Computed values

* formation of solid TiSi₂ from gaseous Ti(N(CH₃)₂)4 and 2 SiHCl₃ with 4 HCN, 4 CH₄ and 6 HCl as gaseous by-products: RPBE//rev-vdW-DF2 (remark: this method missed its lab check, putting depositions too far uphill) reaction energy (electronic) 7.79 eV, ΔG_rxn (200 °C, each gas at 1 bar) -0.55 eV, ΔG_rxn (300 °C, each gas at 1 bar) -2.08 eV, ΔG_rxn (400 °C, each gas at 1 bar) -3.59 eV